## CHf in No. 225, Sn impurity, chemical potentials bounded by the elemental phases or spontaneous vacancy formation, competing compounds not considered
RPBE on r2SCAN geometries results
remark: the same calculation in r2SCAN missed its lab check
activation energy for C-vacancy-mediated diffusion at equilibrium under Hf-rich conditions, referenced to the most stable site: 3.61 eV
equilibrium Ea for C-vacancy-assisted diffusion from the ground-state site, C-rich: 6.97 eV